Simulation summary

Crystal, Space group, System, Theory, Remark, Result
Ru₂Al₃, "I4/mmm, No. 139", Be(Ru), r2SCAN, -, magnetic moment of Be 0 μB; relaxation volume -0.7 Å³; shortest Be-Al distance 2.58 Å; shortest Be-Ru distance 2.74 Å
Be on Zr's site in amorphous Ru50Zr50, -, mean over sites, r2SCAN, a learned potential made the glass, magnetic moment of Be 0 μB; distance from Be to its nearest atom 2.37 Å